First-principles data

crystal & case & method & result \\
\hline
corundum (Al2O3) & substitutional ruthenium impurity at the aluminum site (RuAl), charge +2, spin 3/2, about C3 symmetry, nucleus: Al with 6 O at 1.84 to 1.96 Å, 3.33 Å from the atom with the most spin, mean of 3 alike & HSE06 & quadrupole coupling constant CQ(²⁷Al) -2.33 MHz; electric field gradient asymmetry parameter 0.73; ∫(ρ↑ − ρ↓) dV over the atom's Voronoi cell 0.004 electrons; s-projected spin magnetization within the atom's PAW sphere 0.001 electrons; p contribution to the site's PAW-sphere spin magnetisation 0.002 electrons; d-orbital spin population in the atom's PAW sphere 0.002 electrons \\
Al1 N1 & oxygen-titanium pair (ON–TiAl), charge 0, spin 1, about Cs symmetry, nucleus: Al with 4 N at 1.85 to 1.92 Å, 2.98 Å from the atom with the most spin, mean of 2 alike & HSE06 & quadrupole coupling constant CQ(²⁷Al) 1.95 MHz; electric field gradient asymmetry parameter 0.17; ∫(ρ↑ − ρ↓) dV over the atom's Voronoi cell 0.013 electrons; s-projected spin magnetization within the atom's PAW sphere 0.001 electrons; d-orbital spin population in the atom's PAW sphere 0.003 electrons \\